Simulation summary

r2SCAN run on rutile VO2 (P4_2/mnm, No. 136), (100) surface plane, O termination above V finished: mean of the two principal surface stresses (tension positive) = -0.1 N/m
r2SCAN+rVV10 run on Ba3CuAu (C2/m, No. 12) finished: shortest Cu–Cu bond length = 2.41 Å, minimum barium–copper bond distance d_min = 3.15 Å, minimum barium–gold bond distance d_min = 3.31 Å